Computed values

When Na3LiNp3Se8 [#166] is calculated with r2SCAN+rVV10, the E_f is -1.50 eV/atom. When O-phase Ti2NbAl is calculated with DFT-r2SCAN, the E_f is -0.30 eV/atom. When Pd2Pt3Ga8 [#65] is calculated with DFT-r2SCAN, the E_f is -0.54 eV/atom. We ran DFT-r2SCAN on YbCu4Al8 [#139] and found that its E_f is -0.33 eV/atom. We ran DFT-r2SCAN on ZrNi2Pt [#119] and found that its E_f is -0.63 eV/atom. When K3ScPu2S6 [#12] is calculated with r2SCAN+rVV10, the E_f is -1.99 eV/atom. When CaTiO3 (perovskite, Pnma) is measured, the formation enthalpy is -1661 kJ/mol (298.15 K). We ran DFT-r2SCAN on CaTiO3 [#74] and found that its E_f is -3.44 eV/atom. We ran DFT-r2SCAN on Sr2NiRh3Sn4 [#115] and found that its E_f is -0.58 eV/atom. When Na2CuHgCl6 [#1] is calculated with r2SCAN+rVV10, the E_f is -1.31 eV/atom. When Na3CeAc2S6 [#12] is calculated with r2SCAN+rVV10, the E_f is -2.09 eV/atom. When Au2InGaO6 [C2/c] is calculated with DFT-r2SCAN, the E_f is -1.01 eV/atom. When C6H10N20O6 [P-1] is calculated with r2SCAN+rVV10, the E_f is 0.01 eV/atom. When BaYbAgS3 [#12] is calculated with DFT-r2SCAN, the E_f is -1.75 eV/atom. We ran DFT-r2SCAN on ordered Hf0.25Ti0.75Pd3 [#123] and found that its E_f is -0.70 eV/atom. When Ca2Sc3Sn4 [#14] is calculated with DFT-r2SCAN, the E_f is -0.77 eV/atom. When LaAu8Ga4 [#139] is calculated with DFT-r2SCAN, the E_f is -0.33 eV/atom. When LiAgPb2Br6 [#146] is calculated with r2SCAN+rVV10, the E_f is -1.03 eV/atom. We ran DFT-r2SCAN on PuTiO5 [C2/m] and found that its E_f is -2.87 eV/atom. We ran DFT-r2SCAN on Sr2PdPt3Al4 [#115] and found that its E_f is -1.01 eV/atom. As measured, (NH4)2SnCl6 (Fm-3m) has a formation enthalpy of -1237 kJ/mol (single crystal, 298 K). When (NH4)2SnCl6 [Fm-3m] is calculated with r2SCAN+rVV10, the E_f is -0.88 eV/atom. We ran r2SCAN+rVV10 on Y2NBrCl2 [#12] and found that its E_f is -2.38 eV/atom. When Tb3InS6 [#58] is calculated with DFT-r2SCAN, the E_f is -2.00 eV/atom. When Hf2Pd3Cu3 [#155] is calculated with DFT-r2SCAN, the E_f is -0.50 eV/atom. We ran DFT-r2SCAN on Mg4Ni5Sn6 [R3m] and found that its E_f is -0.24 eV/atom.